r²SCAN+rVV10 gives aluminum antimonide (110) [F-43m]/cadmium diarsenide (110) [I4122] an interfacial work of separation of 0.46 J/m2, a minimum atom–atom distance between film and substrate of 2.71 Å and an interfacial dipole shift of 0.17 eV.
r²SCAN+rVV10 gives NdHg(100) [Pm-3m]/Bi2Al4O9(010) [Pbam] (remark: this method failed a lab check: work of separation) an interfacial work of separation of 3.30 J/m2.
r²SCAN+rVV10 predicts that Fm-3m HfN(100) on I4/m Nb4N5(001) has an interfacial work of separation of 3.89 J/m2, a minimum atom–atom distance between film and substrate of 2.13 Å and a Φ(HfN) − Φ(Nb4N5) of -0.71 eV.
r²SCAN+rVV10 gives P4mm BaTiO3(210) on P63mc BeO(10-10) an interfacial work of separation of 1.67 J/m2, a minimum atom–atom distance between film and substrate of 1.60 Å and an interfacial dipole shift of -0.64 eV.
r²SCAN+rVV10 gives silver indium selenide (110) [I-42d]/sodium selenide (110) [Fm-3m] an interfacial work of separation of 0.59 J/m2, a minimum atom–atom distance between film and substrate of 2.63 Å and an interfacial dipole shift of 1.29 eV.
r²SCAN+rVV10 predicts that CaIn2P2(0001) [P63/mmc]/Al5C3N(0001) [P63/mmc] has an interfacial work of separation of 0.86 J/m2, a minimum atom–atom distance between film and substrate of 2.50 Å and an interfacial dipole shift of 1.16 eV.
r²SCAN+rVV10 predicts that tungsten(110) [Im-3m]/cadmium selenide (110) [F-43m] (remark: this method failed a lab check: work of separation) has an interfacial work of separation of 1.85 J/m2.
r²SCAN+rVV10 predicts that Re(0001) on SnO2(101) (rutile structure) (remark: the interface didn't stay intact; this method failed a lab check: a work of adhesion's change between two substrates) has an interfacial work of separation of 2.59 J/m2, a work of adhesion (limited to the metal's work of cohesion) of 2.59 J/m2 and an equilibrium contact angle of 101 degrees.
r²SCAN+rVV10 gives Os(0001) on Ta2C(0001) (anti-CdI2 structure) an interfacial work of separation of 6.37 J/m2, a work of adhesion (limited to the metal's work of cohesion) of 6.37 J/m2, an equilibrium contact angle of 42 degrees and an equilibrium interfacial distance d_0 of 2.33 Å.
r²SCAN+rVV10 gives P2/c YTaO4(010) on P-3m1 Pr2O2S(0001) an interfacial work of separation of 1.18 J/m2, a minimum atom–atom distance between film and substrate of 2.30 Å and an interfacial dipole shift of 0.84 eV.
r²SCAN+rVV10 gives I41/amd Mo2N(101) on R-3m YOF(0001) (remark: this method failed a lab check: work of separation) an interfacial work of separation of 0.82 J/m2.
r²SCAN+rVV10 gives copper gallium diselenide (110) [I-42d]/gallium arsenide (110) [F-43m] an interfacial work of separation of 1.36 J/m2, a d_min across the interface of 2.34 Å and a potential step due to the interface dipole of 0.12 eV.
r²SCAN+rVV10 predicts that Fddd TiGe2(010) on Pm-3m TmMg(100) has an interfacial work of separation of 3.00 J/m2, a minimum atom–atom distance between film and substrate of 2.69 Å and a Φ(TiGe2) − Φ(TmMg) of 1.58 eV.
r²SCAN+rVV10 gives zinc gallate (110) [Fd-3m]/aluminum arsenide (110) [F-43m] an interfacial work of separation of 1.88 J/m2, a minimum atom–atom distance between film and substrate of 1.79 Å and an interfacial dipole shift of -0.15 eV.
r²SCAN+rVV10 predicts that Aea2 Si2CN4(100) on I4/mmm Ca4As2O(001) has an interfacial work of separation of 1.28 J/m2, a minimum atom–atom distance between film and substrate of 2.20 Å and an interfacial dipole shift of 1.81 eV.
r²SCAN+rVV10 predicts that the interface between tin(100) and Ta-terminated aluminium diboride-type tantalum diboride (0001) has an interfacial work of separation of 3.38 J/m2, an equilibrium contact angle of 0 degrees and an equilibrium interfacial distance d_0 of 2.30 Å.
r²SCAN+rVV10 predicts that P-6m2 NbN(10-11) on P63/mmc NiSb(10-10) has an interfacial work of separation of 2.45 J/m2, a minimum atom–atom distance between film and substrate of 2.40 Å and a Φ(NbN) − Φ(NiSb) of -1.07 eV.
r²SCAN+rVV10 predicts that cesium peroxide (010) [Immm]/gallium oxide (0001) [R-3c] has an interfacial work of separation of 1.27 J/m2, a minimum atom–atom distance between film and substrate of 1.90 Å and an interfacial dipole shift of -1.82 eV.
r²SCAN+rVV10 gives P63/mmc Er(10-11) on Fd-3m TiW(110) [bcc (110)] an interfacial work of separation of 3.10 J/m2, a minimum atom–atom distance between film and substrate of 2.79 Å and a Φ(Er) − Φ(TiW) of -1.30 eV.
r²SCAN+rVV10 gives C2/c Nb2O5(100) on Pca21 HfO2(210) an interfacial work of separation of 1.97 J/m2, a minimum atom–atom distance between film and substrate of 2.01 Å and an interfacial dipole shift of 0.65 eV.
r²SCAN+rVV10 predicts that the interface between Pt3Sn(111) and Sr-terminated orthorhombic perovskite-type strontium stannate (010) (remark: this method failed a lab check: a work of adhesion's change between two substrates) has an interfacial work of separation of 1.16 J/m2, a work of adhesion (limited to the metal's work of cohesion) of 1.16 J/m2 and an equilibrium contact angle of 109 degrees.
r²SCAN+rVV10 gives silver thioarsenate (010) [Pmn21]/tin diselenide (0001) [P-3m1] an interfacial work of separation of 0.29 J/m2, a minimum atom–atom distance between film and substrate of 2.91 Å and an interfacial dipole shift of 0.40 eV.
r²SCAN+rVV10 gives Fm-3m LaTe(100) on Fm-3m GeTe(100) (remark: this method failed a lab check: work of separation) an interfacial work of separation of 0.84 J/m2.
r²SCAN+rVV10 predicts that platinum(111) [Fm-3m]/ZnPdF6(01-12) [R-3] (remark: this method failed a lab check: work of separation) has an interfacial work of separation of 0.80 J/m2.
r²SCAN+rVV10 gives ZrMo2(100) [Fd-3m]/magnesium selenide (100) [Fm-3m] (remark: this method failed a lab check: work of separation) an interfacial work of separation of 2.13 J/m2.
r²SCAN+rVV10 predicts that the interface between CuPd(110) and Pb-terminated tetragonal perovskite-type lead titanate (100) (remark: this method failed a lab check: a work of adhesion's change between two substrates) has an interfacial work of separation of 1.21 J/m2, a work of adhesion (limited to the metal's work of cohesion) of 1.21 J/m2 and an equilibrium contact angle of 112 degrees.
r²SCAN+rVV10 gives germanium telluride (111) [Fm-3m]/uranyl fluoride (0001) [R-3m] an interfacial work of separation of 0.34 J/m2, a minimum atom–atom distance between film and substrate of 2.79 Å and an interfacial dipole shift of -1.78 eV.
r²SCAN+rVV10 gives P42/nmc HfO2(100) on P-3m1 BaMg2P2(10-11) an interfacial work of separation of 1.02 J/m2, a minimum atom–atom distance between film and substrate of 1.96 Å and an interfacial dipole shift of 0.31 eV.
r²SCAN+rVV10 gives niobium-germanium(111) [Pm-3n]/zirconium disulfide (0001) [P-3m1] (remark: this method failed a lab check: work of separation) an interfacial work of separation of 2.13 J/m2.
r²SCAN+rVV10 gives tungsten disulfide (0001) [P63/mmc]/silver sulfate (111) [Fddd] an interfacial work of separation of 0.49 J/m2, a minimum atom–atom distance between film and substrate of 2.57 Å and an interfacial dipole shift of -0.57 eV.
r²SCAN+rVV10 gives P2/c InTaO4(010) on Pmc21 AlInN2(010) [wurtzite (10-10)] an interfacial work of separation of 2.44 J/m2, a minimum atom–atom distance between film and substrate of 2.12 Å and an interfacial dipole shift of 0.10 eV.
r²SCAN+rVV10 predicts that YbIn(100) [Pm-3m]/AlInAs2(001) [P-4m2] [zincblende (100)] (remark: this method failed a lab check: work of separation) has an interfacial work of separation of 1.93 J/m2.